Sn on P's site in zinc-blende GaP (space group F-43m) (charge 0, spin 1/2, about C1 symmetry, nucleus: P with 4 Ga at 2.34 to 2.37 Å, 3.94 Å from the atom with the most spin) was studied in HSE06 (remark: the isotropic part lacks core polarization), where its isotropic hfcc a(³¹P) equals 31.1 MHz and its dipolar ³¹P hyperfine coupling T (A∥ = A_iso + 2T) equals 18.9 MHz.
P on In's site in zinc-blende InP (space group F-43m) (charge +1, spin 1/2, about C3v symmetry, nucleus: P with 4 P at 2.28 to 2.61 Å, part of the defect, 2.61 Å from the atom with the most spin) was studied in r²SCAN on HSE06 geometries (remark: its structure isn't quite that of the measured centre; the isotropic part lacks core polarization), where its isotropic hfcc a(³¹P) equals 2375 MHz and its dipolar ³¹P hyperfine coupling T (A∥ = A_iso + 2T) equals 21.9 MHz.